DFT results

Crystal, Space group, Method, Remark, Formation energy referenced to the Pm-3n phases of Ta₃Sb and Ta₃Sn [meV/atom]
cubic Ta₆SnSb (tantalum tin antimonide), Pm-3, PET-OMAD-S (machine-learned potential), doubtful: the cell and its end members may not have kept one structure, -5.653